First-principles data

## (100)-oriented monoclinic GdTa₃O₉ surface (C2/m), top layer 2 Ta, then O
DFT (r2SCAN) results
outer atoms move out from slab middle (Ta): -0.20 Å

## MgO (Fm-3m), F on O's site next to Ti on Mg's site
DFT (r2SCAN) results
transition level above valence band (+3/+2): 2.06 eV
transition level above valence band (+2/+1): 3.52 eV
transition level above valence band (+1/0): 5.31 eV

## tetragonal Ag₂CdSiTe₄ (I-42m)
r2SCAN+rVV10 results
volume: 31.0 Å³ per atom

## (001)-oriented monoclinic La₃Ag₂In₄ surface (C2/m), top layer In, then La
DFT (r2SCAN) results
tensile surface stress averaged over directions: 1.2 N/m

## CaMnSi2O6 (C2/c), (11-1) surface, ending in CaO over Si
r2SCAN+U results
filled surface states above valence top: 0.20 eV
empty surface states below conduction bottom: 0.31 eV
tensile surface stress averaged over directions: 0.0 N/m

## tetragonal LaAgOS (P4/nmm), sulfur antisite on the oxygen site, in the growth that favours it most
r2SCAN with HSE06 band edges results
remark: further charges may be stable; The perfect crystal gains by a distortion that a defect or a carrier set off in another calculation, so it is probably unstable at 0 K, and these numbers are for the undistorted form
formation energy with Fermi level at valence band top (charge +2): 1.34 eV
formation energy with Fermi level at valence band top (charge 0): 2.07 eV

## Bi3InS6 (R3m), Bi vacancy, site 3a at 0 0 0, in the growth that favours it most
r2SCAN+rVV10 with HSE06 band edges results
formation energy with Fermi level at valence band top (charge +3): -1.13 eV
formation energy with Fermi level at valence band top (charge +2): 0.23 eV
formation energy with Fermi level at valence band top (charge +1): 0.46 eV
formation energy with Fermi level at valence band top (charge 0): 1.72 eV
formation energy with Fermi level at valence band top (charge -1): 2.27 eV
formation energy with Fermi level at valence band top (charge -2): 3.00 eV

## rhombohedral Co₃TeO₈ (R-3m)
r2SCAN+U+rVV10 results
formation energy: -0.99 eV per atom